1. pair of neutral K and Bi atoms in vacuum, lowest electronic state found, relative to the separate atoms: scalar-relativistic ωB97M-V (remark: not checked against measurements; lacks spin-orbit coupling, which matters here) interaction energy at a separation of 1.1 Å 136.9 eV, interaction energy at a separation of 1.2 Å 94.54 eV, interaction energy at a separation of 1.3 Å 65.59 eV, interaction energy at a separation of 1.4 Å 45.55 eV, interaction energy at a separation of 1.5 Å 31.66 eV, interaction energy at a separation of 1.6 Å 22.05 eV
2. α-cristobalite SiO2(101) with 4.9 single silanols per nm², O atom (in C2H7O3Si; bonded to H and Si; accepting an H bond from O, donating an H bond to O) of the adsorbed product of the step O-Si(nPr)(OMe)2* + H2O → O-Si(OH)(OMe)2* + C3H8 (earlier: Si(nPr)(OMe)3 binds at O-H and loses OMe as MeOH), coverage 0.61 per nm²: r²SCAN+rVV10 (remark: the product may have lower forms) oxygen–hydrogen bond length 0.97 Å, oxygen–silicon bond length 1.64 Å, hydrogen-bond distance to the H of the donor O–H group 1.78 Å, H···O distance of the donated hydrogen bond 2.03 Å, height relative to the topmost heavy atom of the surface before adsorption 1.2 Å
3. gaseous thiophene, S atom (bonded to 2 C), isolated molecule: RPBE ΔSCF on r²SCAN+rVV10 geometries S 2p3/2 BE (vs. E<sub>vac</sub>, one-point calibration to experiment) 169.78 eV, S 2p3/2 core-level shift with respect to S bound to 2 H atoms in gaseous H<sub>2</sub>S -0.42 eV
4. wurtzite ZnO (space group P63mc), Sc on Zn's site: r²SCAN with HSE06 band edges (remark: a further charge may be stable; this method missed its lab check) highest stable charge state 1 e, lowest value of q among the stable charge states 0.00 e
5. splitting of surface-bound SiCl<sub>2</sub>OC(CH<sub>3</sub>)(CHC(CH<sub>3</sub>)(O)) into acac* and SiCl<sub>2</sub>* on the Ni/Si-terminated (111) facet of NiSi, acac: acetylacetonate: rev-vdW-DF2 (remark: this method missed its lab check; the surface itself rearranges) reaction barrier measured from the adsorbed reactant 1.10 eV
6. O-site Cl dopant in a-Ga<sub>2</sub>O<sub>3</sub>, at an O site originally bonded to Ga at 1.86 Å, Ga at 1.94 Å, Ga at 2.05 Å, Ga at 2.08 Å, Fermi level at the conduction band minimum, against ½Cl2 and ½O2: r²SCAN (remark: a learned potential made the glass; not checked against measurements; one site in one model; the ion has left its site, so it's more like an interstitial near a neutral vacancy; includes a lasting rearrangement of the glass) formation energy in charge state -1 3.21 eV
7. HfZrO4 (space group Pc), Y on Zr's site next to interstitial H, polar orthorhombic phase, Hf and Zr in alternate (001) planes, charge 0, C1 symmetry, local vibrational mode: the 3rd highest of 3, a bend or wag of H across its bond to O: HSE06 at r²SCAN's lattice (remark: may lie within the host's longitudinal optical band) harm. freq. 847 1/cm
8. H<sub>2</sub>/Ir(111) with 1.9 acac nm⁻² preadsorbed, 1.61 nm² cell, acac: acetylacetonate: r²SCAN+rVV10//rev-vdW-DF2 (remark: the same calculation in rev-vdW-DF2 missed its lab check on clean surfaces; an adsorbed state may be short-lived) adsorption energy (negative values indicate binding) -0.10 eV
9. unsupported 8-cation-layer (110) slab cleaved from ferroelectric o-ZrO<sub>2</sub> (Pca21), polar axis c, with 3 NH3 taken up on each face per 37 Å² cell: r²SCAN+rVV10 (remark: not checked against measurements; some molecules are loosely bound and turn easily; sensitive to the arrangement of H) magnitude of the vacuum-level step across the film 0.00 eV, ΔIP vs. bare film (bulk VBM reference, mean of both surfaces) -0.67 eV
10. InGaZnO4 (R3m) with H on 2.78% of the O sites (1.4×10²¹ cm⁻³), crystal with Ga and Zn in separate layers, periodic array of neutral dopants, site beside 1 Ga and 3 Zn, at the undoped r2SCAN lattice, site symmetry m, no spin-orbit coupling: TASK on r²SCAN geometries (remark: not checked against measurements) root-mean-square matrix element for electron scattering by dopants, multiplied by the cell volume, at wavevector transfer 0.73 Å⁻¹ and 1.51 eV from the band edge 110 eV Å³
11. ZrCl<sub>4</sub> on free-standing monolayer MoS<sub>2</sub> with 1/16 of the top-layer S atoms removed, coverage 0.72 per nm², intact: r²SCAN+rVV10 substrate deformation energy E<sub>def</sub>,sub 0.00 eV, deformation energy of the adsorbate 0.03 eV, adsorbate-surface interaction energy relative to the deformed fragments -0.56 eV, nonlocal correlation contribution to the adsorption energy (dispersion) -0.39 eV, change in zero-point vibrational energy on adsorption 0.01 eV, highest-frequency harmonic mode of the adsorbate 417 1/cm
12. HPO<sub>4</sub>(2−) (solvent: water), singlet, protonated at phosphoryl O; ligand, in any protonation state: phosphate: ωB97M-V/SMD//B3LYP-D4 with no outer waters partial charge on the most negative donor atom from intrinsic atomic orbital analysis -1.22 e, most positive IAO partial charge among the hydrogen atoms 0.405 e
13. a-HfO<sub>2</sub> (6.7 OH/nm²), reaction O-[C4H12NSi]* + HfCpCl3 → O-Hf(C5H5)Cl2* + [C4H12NSi]Cl (HfCpCl3 = trichloro(cyclopentadienyl)hafnium) at a full inhibitor layer of bis(dimethylamino)dimethylsilane (bound by SiMe2(NMe2)2 + H* → SiC4H12N* + C2H7N; 1.7 per nm²), 1.19 nm² cell, gas at 10 Pa: transition-state theory on rev-vdW-DF2//r²SCAN+rVV10 (remark: not checked against measurements; an unconfirmed saddle; one patch of a glass that a learned potential made; with estimated vibrations) log10 of the rate constant from the adsorbed state in s⁻¹ at 250 °C -6.9
14. reaction Ti(CH3)2Cp2* → Ti(CH3)Cp2* + CH3* on Si-terminated C54-TiSi2(111) precovered with 8.8 Si per nm², 1.82 nm² cell: harmonic transition-state theory on r²SCAN+rVV10//rev-vdW-DF2 (remark: the same calculation in rev-vdW-DF2 missed its lab check on clean surfaces' barriers; the search may have missed a lower arrangement of the layer; may be too fast, as any rise to the separated fragments isn't counted) log10 of the reactive sticking coefficient at 300 °C -0.1
15. zinc-blende gallium phosphide, hydrogen–magnesium defect pair (H<sub>i</sub>–Mg<sub>Ga</sub>), in its lowest form at each charge: DD-r²SCAN (remark: the pair may not be bound; not checked against measurements) transition level ε(-2/0) measured from the VBM 1.78 eV, pressure coefficient of the energy separation from the VBM up to the (0/-2) level -17 meV/GPa, rate of change with pressure of E<sub>C</sub> − E<sub>T</sub> for the (0/-2) level -1 meV/GPa
16. gaseous SiMe(OEt), name: ethoxo(methyl)silicon: r²SCAN-D4//ωB97X-D3(BJ) (remark: not checked against measurements) vertical ionization potential 8.02 eV, IE_ad 7.54 eV
17. a-Al<sub>2</sub>O<sub>3</sub> (7.2 OH/nm²), Mo(CO)6 adsorbed on a full inhibitor layer of HCOOH (bound by HCOOH + OH* → CHO2* + H2O; 4.5 per nm²), less one molecule per cell,, 1.11 nm² cell: ωB97M-V//r²SCAN+rVV10 (remark: not checked against measurements; one patch of a glass that a learned potential made; the slab has a lower form) adsorption energy for molecular (undissociated) adsorption, negative if favourable -0.75 eV
18. H-doped β-Ga<sub>2</sub>O<sub>3</sub> (C2/m, 2.78% of O sites substituted, 1.6×10²¹ cm⁻³), periodic array of neutral dopants, site beside 3 Ga (1 of them tetrahedral), at the undoped r2SCAN lattice, site symmetry m, no spin-orbit coupling: LAK on r²SCAN geometries (remark: the same calculation in HSE06 missed its lab check; another form is close in energy, and other methods may prefer it) optical m* for n-type carriers 0.626 mₑ, intraband plasma frequency 1.87 eV
19. the product complex of the gas-phase abstraction TiCl4 + H → TiCl3 + HCl, doublet: PW6B95-D3(BJ)//ωB97X-D3(BJ) (remark: not checked against measurements) enthalpy minus the summed enthalpies of the isolated reactants, all at 298 K -100.2 kJ/mol
20. Si<sub>2</sub>CN<sub>4</sub> (silicon carbodiimide nitride) (space group Aea2, No. 41), interstitial lithium atom (Li<sub>i</sub>): DD-RSH-CAM (remark: a lower state may be missing; the carriers may be the host's own; a further charge may be stable; this method missed its lab check) only stable charge state q 1 e
21. polar orthorhombic Hf<sub>0.5</sub>Zr<sub>0.5</sub>O<sub>2</sub> (space group Pca2_1) with 3.12% of the cations replaced by In and 3.12% by Ta, stress-free, one quasi-random Hf15Zr15InTaO64 cell, uniform polarization reversal with the polar and spacer layers swapping roles: LDA (remark: not checked against measurements; another path to the same state is lower) polarization reversal barrier 132.3 meV per formula unit
22. cleavage of the Si–Sn bond by HF in water for the SiF<sub>3</sub>-SnH<sub>3</sub> cluster model of SiGeSn, 3 further explicit waters, etchant at 1 mol/L, associative path: ωB97M-V/C-PCM//B3LYP-D4 (remark: this method missed its lab check; in ωB97M-V/SMD it lies below a neighboring minimum, so is no barrier from that side) Gibbs free energy of the fourth transition state (H transfer) relative to the separated reactants at 25 °C 41.3 kJ/mol
23. solution-phase reaction HF + SiHBr(SiH<sub>3</sub>)<sub>2</sub> → HBr + SiHF(SiH<sub>3</sub>)<sub>2</sub> (solvent: water), undissociated molecules at 1 mol/L in pure water, no explicit solvent: ωB97M-V/SMD//B3LYP-D4 (remark: checked against only a few measurements; the continuum hydrates HF too weakly) Gibbs free energy change for the reaction at 25 °C -12.7 kJ/mol, electronic reaction energy -5.1 kJ/mol
24. defect complex of an oxygen vacancy and an added sulfur atom near the a-SiO<sub>2</sub>/a-InGaZnO<sub>4</sub> heterointerface, 0.8 Å into the amorphous InGaZnO4 from interface 1: HISS (remark: one site in one model; not checked against measurements) binding energy with respect to atomic S (positive = exothermic binding), q = +1 → +1 3.61 eV, binding energy with respect to atomic S (positive = exothermic binding), q = 0 → 0 5.05 eV